DFT-r2SCAN gives Ag5Eu4Sr (P4/mmm, no. 123) an elastic constant C33 of 55.76 GPa, an elastic constant C44 of 20.83 GPa, a largest local spin magnetic moment μ_spin of 7.026 Bohr magnetons, a Poisson's ratio from the Hill-averaged bulk and shear moduli of 0.298, a polycrystalline P-wave velocity of 2.851 km s⁻¹ and a polycrystalline transverse sound velocity of 1.529 km s⁻¹.
DFT-r2SCAN gives Pd6Ta7 (R-3m, no. 166) (in the unit cell of Ta7Ni6) an elastic constant C33 of 638.5 GPa, an elastic constant C44 of 108.8 GPa, a Poisson's ratio from the Hill-averaged bulk and shear moduli of 0.336, a polycrystalline P-wave velocity of 6.038 km s⁻¹, a polycrystalline transverse sound velocity of 3.000 km s⁻¹ and an elastic Debye temperature θD of 413.4 K.
DFT-r2SCAN gives Pt2Ag3 (I4/mmm) an elastic constant C33 of 191.0 GPa, an elastic constant C44 of 55.77 GPa, a Poisson's ratio from the Hill-averaged bulk and shear moduli of 0.372, a polycrystalline P-wave velocity of 3.848 km s⁻¹, a polycrystalline transverse sound velocity of 1.738 km s⁻¹ and an elastic Debye temperature θD of 230.1 K.
DFT (LDA) predicts that Ca2TeF2 (P-3m1, no. 164) has an elastic constant C33 of 131.4 GPa, an elastic constant C44 of 41.73 GPa, a Poisson's ratio from the Hill-averaged bulk and shear moduli of 0.268, a polycrystalline P-wave velocity of 4.980 km s⁻¹, a polycrystalline transverse sound velocity of 2.805 km s⁻¹ and an elastic Debye temperature θD of 346.5 K.
DFT-PBEsol predicts that Al3Co2Cu (I4/mmm, no. 139) has an elastic constant C33 of 231.6 GPa, an elastic constant C44 of 133.0 GPa, a Poisson's ratio from the Hill-averaged bulk and shear moduli of 0.282, a polycrystalline P-wave velocity of 6.834 km s⁻¹, a polycrystalline transverse sound velocity of 3.766 km s⁻¹ and an elastic Debye temperature θD of 549.5 K.
DFT-PBEsol gives Nb2CoCu (I4/mmm) an elastic constant C33 of 259.2 GPa, an elastic constant C44 of 85.59 GPa and a Poisson's ratio from the Hill-averaged bulk and shear moduli of 0.388.
DFT-r2SCAN gives PdAg6 (R-3, no. 148) an elastic constant C33 of 177.9 GPa, an elastic constant C44 of 27.70 GPa, a Poisson's ratio from the Hill-averaged bulk and shear moduli of 0.370, a polycrystalline P-wave velocity of 3.836 km s⁻¹, a polycrystalline transverse sound velocity of 1.740 km s⁻¹ and an elastic Debye temperature θD of 227.8 K.
DFT-r2SCAN gives Cu2Pd3 (R-3m, no. 166) an elastic constant C33 of 282.6 GPa, an elastic constant C44 of 49.20 GPa, a Poisson's ratio from the Hill-averaged bulk and shear moduli of 0.354, a polycrystalline P-wave velocity of 4.814 km s⁻¹, a polycrystalline transverse sound velocity of 2.289 km s⁻¹ and an elastic Debye temperature θD of 320.4 K.
HISS gives CsGeBiBr6 (P312, no. 149) an elastic constant C33 of 11.44 GPa, an elastic constant C44 of 4.61 GPa, a Poisson's ratio from the Hill-averaged bulk and shear moduli of 0.352, a polycrystalline P-wave velocity of 2.044 km s⁻¹, a polycrystalline transverse sound velocity of 0.977 km s⁻¹ and an elastic Debye temperature θD of 94.01 K.
DFT (LDA) predicts that In2S2Se (R-3m) has an elastic constant C33 of 49.21 GPa, an elastic constant C44 of 21.89 GPa and a Poisson's ratio from the Hill-averaged bulk and shear moduli of 0.266.
DFT-PBEsol predicts that TiMgN2 (I-42d, no. 122) has an elastic constant C33 of 183.5 GPa, an elastic constant C44 of 86.55 GPa, a Poisson's ratio from the Hill-averaged bulk and shear moduli of 0.323, a polycrystalline P-wave velocity of 8.198 km s⁻¹, a polycrystalline transverse sound velocity of 4.195 km s⁻¹ and an elastic Debye temperature θD of 604.5 K.
DFT-r2SCAN gives Zn4CoTi5 (P4/mmm, no. 123) an elastic constant C33 of 154.8 GPa, an elastic constant C44 of 19.03 GPa, a Poisson's ratio from the Hill-averaged bulk and shear moduli of 0.398, a polycrystalline P-wave velocity of 5.274 km s⁻¹, a polycrystalline transverse sound velocity of 2.174 km s⁻¹ and an elastic Debye temperature θD of 298.9 K.
DFT-HSE06 predicts that PbCaTe2 (P4/mmm, no. 123) has an elastic constant C33 of 98.39 GPa, an elastic constant C44 of 15.09 GPa, a Poisson's ratio from the Hill-averaged bulk and shear moduli of 0.250, a polycrystalline P-wave velocity of 3.454 km s⁻¹, a polycrystalline transverse sound velocity of 1.995 km s⁻¹ and an elastic Debye temperature θD of 204.2 K.
DFT-PBEsol predicts that GaIn2BN4 (I-42m, no. 121) has an elastic constant C33 of 293.9 GPa, an elastic constant C44 of 117.6 GPa, a Poisson's ratio from the Hill-averaged bulk and shear moduli of 0.284, a polycrystalline P-wave velocity of 6.852 km s⁻¹, a polycrystalline transverse sound velocity of 3.764 km s⁻¹ and an elastic Debye temperature θD of 553.8 K.
DFT-r2SCAN predicts that GaB2NP2 (P3m1, no. 156) (in the unit cell of GaB2NAs2) has an elastic constant C33 of 295.2 GPa, an elastic constant C44 of 103.1 GPa, a Poisson's ratio from the Hill-averaged bulk and shear moduli of 0.090, a polycrystalline P-wave velocity of 8.627 km s⁻¹, a polycrystalline transverse sound velocity of 5.791 km s⁻¹ and an elastic Debye temperature θD of 799.0 K.
DFT-PBEsol predicts that La2PdPtGa4Al8 (I4/mmm) has an elastic constant C33 of 163.8 GPa, an elastic constant C44 of 59.08 GPa, a Poisson's ratio from the Hill-averaged bulk and shear moduli of 0.271, a polycrystalline P-wave velocity of 5.307 km s⁻¹, a polycrystalline transverse sound velocity of 2.975 km s⁻¹ and an elastic Debye temperature θD of 372.1 K.
DFT-PBEsol predicts that Rb2TeCl4I2 (I4/m, no. 87) (in the unit cell of Cs2TeCl4I2) has an elastic constant C33 of 10.15 GPa, an elastic constant C44 of 4.74 GPa, a Poisson's ratio from the Hill-averaged bulk and shear moduli of 0.316, a polycrystalline P-wave velocity of 1.835 km s⁻¹, a polycrystalline transverse sound velocity of 0.951 km s⁻¹ and an elastic Debye temperature θD of 96.20 K.
DFT-r2SCAN gives AuMgSb (P63mc, no. 186) an elastic constant C33 of 112.5 GPa, an elastic constant C44 of 5.55 GPa, a Poisson's ratio from the Hill-averaged bulk and shear moduli of 0.389, a polycrystalline P-wave velocity of 3.159 km s⁻¹, a polycrystalline transverse sound velocity of 1.347 km s⁻¹ and an elastic Debye temperature θD of 160.2 K.
DFT-PBEsol gives Zn4Ag4Li (I4/mmm, no. 139) an elastic constant C33 of 124.7 GPa, an elastic constant C44 of 53.67 GPa, a Poisson's ratio from the Hill-averaged bulk and shear moduli of 0.370, a polycrystalline P-wave velocity of 3.931 km s⁻¹, a polycrystalline transverse sound velocity of 1.787 km s⁻¹ and an elastic Debye temperature θD of 243.4 K.
DFT-PBEsol predicts that BiCa4Se2Cl (I4/mmm, no. 139) has an elastic constant C33 of 86.44 GPa, an elastic constant C44 of 20.45 GPa, a Poisson's ratio from the Hill-averaged bulk and shear moduli of 0.238, a polycrystalline P-wave velocity of 4.267 km s⁻¹, a polycrystalline transverse sound velocity of 2.503 km s⁻¹ and an elastic Debye temperature θD of 274.6 K.
rVV10 gives W3TaS7Te (P3m1, no. 156) an elastic constant C33 of 58.64 GPa, an elastic constant C44 of 11.41 GPa and a Poisson's ratio from the Hill-averaged bulk and shear moduli of 0.254.
DFT-r2SCAN gives Hf2Si (I4/mcm) an elastic constant C33 of 285.7 GPa, an elastic constant C44 of 129.3 GPa, a Poisson's ratio from the Hill-averaged bulk and shear moduli of 0.203, a polycrystalline P-wave velocity of 5.049 km s⁻¹, a polycrystalline transverse sound velocity of 3.082 km s⁻¹ and an elastic Debye temperature θD of 382.9 K.
DFT-r2SCAN predicts that MgCd5Se4Te2 (P3m1, no. 156) has an elastic constant C33 of 76.55 GPa, an elastic constant C44 of 12.50 GPa, a Poisson's ratio from the Hill-averaged bulk and shear moduli of 0.358, a polycrystalline P-wave velocity of 3.554 km s⁻¹, a polycrystalline transverse sound velocity of 1.670 km s⁻¹ and an elastic Debye temperature θD of 179.1 K.
DFT-HSE06 gives Nb2CuCS2 (P3m1) an elastic constant C33 of 295.6 GPa, an elastic constant C44 of 61.33 GPa, a Poisson's ratio from the Hill-averaged bulk and shear moduli of 0.289, a polycrystalline P-wave velocity of 6.577 km s⁻¹, a polycrystalline transverse sound velocity of 3.585 km s⁻¹ and an elastic Debye temperature θD of 487.3 K.
DFT-r2SCAN predicts that Pd8PtCa3 (R-3m, no. 166) has an elastic constant C33 of 208.9 GPa, an elastic constant C44 of 38.32 GPa, a Poisson's ratio from the Hill-averaged bulk and shear moduli of 0.337, a polycrystalline P-wave velocity of 4.525 km s⁻¹, a polycrystalline transverse sound velocity of 2.242 km s⁻¹ and an elastic Debye temperature θD of 284.5 K.
DFT-PBEsol gives Sn2TiSc3N2 (P3m1, no. 156) an elastic constant C33 of 248.4 GPa, an elastic constant C44 of 82.46 GPa, a Poisson's ratio from the Hill-averaged bulk and shear moduli of 0.227, a polycrystalline P-wave velocity of 6.376 km s⁻¹, a polycrystalline transverse sound velocity of 3.791 km s⁻¹ and an elastic Debye temperature θD of 497.7 K.
DFT-r2SCAN gives BiGaCdSe (R3m, no. 160) an elastic constant C33 of 89.08 GPa, an elastic constant C44 of 16.97 GPa, a Poisson's ratio from the Hill-averaged bulk and shear moduli of 0.307, a polycrystalline P-wave velocity of 3.390 km s⁻¹, a polycrystalline transverse sound velocity of 1.790 km s⁻¹ and an elastic Debye temperature θD of 190.8 K.
DFT-PBEsol gives Pb3La4 (R-3, no. 148) an elastic constant C33 of 52.73 GPa, an elastic constant C44 of 27.40 GPa, a Poisson's ratio from the Hill-averaged bulk and shear moduli of 0.313, a polycrystalline P-wave velocity of 2.892 km s⁻¹, a polycrystalline transverse sound velocity of 1.509 km s⁻¹ and an elastic Debye temperature θD of 156.8 K.
DFT-r2SCAN gives Fe4W (I4/m, no. 87) (remark: doubtful) an elastic constant C33 of 401.7 GPa, an elastic constant C44 of 191.2 GPa, a Poisson's ratio from the Hill-averaged bulk and shear moduli of 0.316, a polycrystalline P-wave velocity of 6.329 km s⁻¹, a polycrystalline transverse sound velocity of 3.284 km s⁻¹ and an elastic Debye temperature θD of 489.6 K.
rev-vdW-DF2 predicts that Ac2SiI2 (P-3m1, no. 164) has an elastic constant C33 of 26.28 GPa, an elastic constant C44 of 7.57 GPa and a Poisson's ratio from the Hill-averaged bulk and shear moduli of 0.274.
DFT-PBEsol gives Ba5Si (P4/mmm, no. 123) an elastic constant C33 of 15.18 GPa, an elastic constant C44 of 8.50 GPa, a Poisson's ratio from the Hill-averaged bulk and shear moduli of 0.263, a polycrystalline P-wave velocity of 2.237 km s⁻¹, a polycrystalline transverse sound velocity of 1.270 km s⁻¹ and an elastic Debye temperature θD of 115.8 K.
DFT-HSE06 gives InNbTaGe (P-3m1, no. 164) (remark: doubtful: it relaxed to a cell whose proportions differ from the given one's by over 8%) an elastic constant C33 of 172.5 GPa, an elastic constant C44 of 113.0 GPa, a Poisson's ratio from the Hill-averaged bulk and shear moduli of 0.365, a polycrystalline P-wave velocity of 4.149 km s⁻¹, a polycrystalline transverse sound velocity of 1.913 km s⁻¹ and an elastic Debye temperature θD of 238.8 K.